DFT results

Task: estimate the DFT-r2SCAN result for the recoil ejection of Mo from the surface of initially bare Mo(100), then modified (added N: 2.5 per nm²) (kick along the outward normal to the Mo atom, which has 9 Mo-Mo and 2 Mo-N bonds to the surface and lies 0.47 Å below the highest atom, 0.79 nm² cell at 0 K).
Answer: average Mo-Mo bond length to the surface before the kick 2.90 angstrom, mean molybdenum-nitrogen bond length to the surface before the kick 2.27 angstrom, net atomic charge from Bader analysis of the Mo atom about to be kicked 0.43 e, average Bader charge on the bonded Mo neighbours prior to recoil 0.17 e and average Bader charge on the bonded N neighbours prior to recoil -1.32 e